DFT results

Compound, Space group, Theory, Calculated bandgap [eV]
monoclinic LiZnBO3, "Cc, No. 9", hybrid DFT (HSE06), 5.6
cubic Zr6Pd7Al16, "Fm-3m, No. 225", DFT (r2SCAN), 0.0
NbNi2Se3, P21/m, DFT (r2SCAN), 0.0
pyroxene-type BiGaO3, -, hybrid DFT (HSE06), 3.1
orthorhombic LiCaBi, "Pnma, No. 62", hybrid DFT (HSE06), 1.1
thortveitite-type zinc pyrophosphate, -, DFT (r2SCAN), 4.6
rhombohedral ZnIrF6, "R-3, No. 148", hybrid DFT (HSE06), 2.1
minyulite (KAl2(PO4)2F·4H2O), -, GW (G0W0 from r2SCAN), 8.9
CuMg3O4, Pm-3m, DFT (r2SCAN), 0.0
Sr2(CN2)F2, P-3m1, hybrid DFT (HSE06), 5.0
monoclinic MgZn2Te3, "Cc, No. 9", QSGW, 3.4
orthorhombic LiCaSb, "Pnma, No. 62", hybrid DFT (HSE06), 1.2
trigonal BaSnTeO6, "P312, No. 149", hybrid DFT (HSE06), 4.6
Ag2CdSiSe3S, P1, hybrid DFT (HSE06), 1.9
orthorhombic CePa2O7, "Immm, No. 71", hybrid DFT (HSE06), 2.3
Pt5Al3, Pbam, DFT (PBEsol), 0.0